DFT results

r2SCAN run on Li2ReBr4Cl2 (space group P-1) (remark: not the ground state; doubtful: it includes the strain energy of another functional's geometry) finished: energy relative to the composition-weighted average of Li₂ReCl₆ and Li₂ReBr₆ in their R-3 forms = 2.865 meV atom⁻¹